| Formula | Space group | System | Functional | Remark | Surface formation energy [J m-2] |
|---|---|---|---|---|---|
| DyNiIn2(001) | Cmcm | 7.4 Å film | SevenNet-l3i5 (machine-learned potential) | - | 0.86 |
| GdO2 | C2/m | (010) surface, 5.8 Å film | DFT (r2SCAN) | - | 1.38 |
| CoPt4Ni(110) | P4/mmm | 7.7 Å film | EAM (force field) | - | 2.44 |
| CaAg2GaS4(100) | I-42m | 6.8 Å film | DFT-PBEsol | - | 0.41 |
| V2WFe(110) | Fm-3m | 10.4 Å film | DFT-PBEsol | - | 3.19 |
| KZrTe2(11-20) | R3m | 6.1 Å film | DFT-PBEsol | - | 0.39 |
| MnPd10(100) | C2/m | 13.4 Å film | DFT-PBEsol | - | 2.00 |
| B19 TiPd(100) | Pmma | 6.8 Å film | DFT (r2SCAN) | doubtful | 1.92 |
| Ta2WMn(110) | Fm-3m | 11.1 Å film | PET-OMat-S (machine-learned potential) | - | 2.70 |
| Rh2ZnSn4(10-11) | R-3m | 7.4 Å film | DFT-PBEsol | - | 0.89 |
| SrMg5P4(11-20) | P-3m1 | 4.2 Å film | MACE-MPA-0 (machine-learned potential) | - | 0.78 |
| HfMoAs(10-10) | P-62m | 12.2 Å film | r2SCAN+SOC | doubtful: it includes the strain energy of another functional's geometry | 2.12 |